Calculated properties

Calculations on a neutral nitrogen-site vacancy (V_{N}) (site 1 of 4) in orthorhombic YInSc4N6 [#65] (24-atom cell) with DFT-LDA yield an average outward displacement of the defect's nearest neighbors of 0.025 Å and a largest atomic shift in the host crystal of 0.102 Å.